DFT results

We ran rev-vdW-DF2 on an ordered monolayer of the thiol C10H5F17S (R-SH → RS* + ½ H2, R = 1H,1H,2H,2H-perfluorodecyl) on unmodified ruthenium (0001) (1-molecule cell, 2.27 molecules/nm²) and found that its tail gauche bond count is 0 per cell, its average number of bonds formed with the substrate is 3 per molecule and its average S–Ru bond length (molecule–surface) is 2.32 Å.
When an ordered monolayer of the thiol C11H24OS (R-SH → RS* + ½ H2, R = 11-hydroxyundecyl) on unmodified cobalt (0001) (2-molecule cell, 5.44 molecules/nm²) is calculated with rev-vdW-DF2, the tail gauche bond count is 0 per cell, the average number of bonds formed with the substrate is 3 per molecule and the average S–Co bond length (molecule–surface) is 2.32 Å.